DFT results

orthorhombic ZrMoGe4 (Cmmm), fixed WMoGe4 cell | PBEsol | λ_ep: 0.353 | electron mean free path at 300 K: 9.492 nm
AgMnO2 (C2/m), +1% biaxial strain in the (100) plane | TPSS (remark: not the ground state) | density of states within about 0.2 eV of the Fermi energy: 0.068 states/eV per atom | spin polarization near the Fermi level: 76.38 % | maximum local spin moment: 3.612 μB
monoclinic In4N2PAs (Pm) | r2SCAN | volume per atom: 21 Å³/atom
rhombohedral magnesium selenide (MgSe) (R3m), uniaxially strained by +1% along [1-100] | revTPSS | elastic strain energy: 0.359 meV atom⁻¹ | uniaxial stress (tension positive): 0.441 GPa
hexagonal CoMoN2 (P6_3mc) | PBEsol | density of states within about 0.2 eV of the Fermi energy: 0.623 states/eV per atom | spin polarization near the Fermi level: -40.48 % | maximum local spin moment: 0.727 μB
triclinic NaAlP2SeS5 (P1) | HSE06+D3 | volume per atom: 22 Å³/atom
tetragonal DyYV2O8 (I-4m2) | r2SCAN | magnetic moment per atom: 0.4 μB/atom
monoclinic Ca2Mg4TeS5 (C2/m) | PBEsol (remark: doubtful) | m_e*: 0.45 m_e